DFT results

- clean TiN(100), ordered monolayer of the phosphonic acid C11H25O3P (R-PO(OH)2 → RPO3H* + ½ H2, R = undecyl), packing density 3.2 molecules/nm², 2 per supercell: r2SCAN+rVV10 on rev-vdW-DF2 geometries (remark: not checked against measurements) reaction energy per molecule relative to the uncoated surface and gas-phase molecules (negative = favorable) -4.18 eV, substrate work function before coating 2.79 eV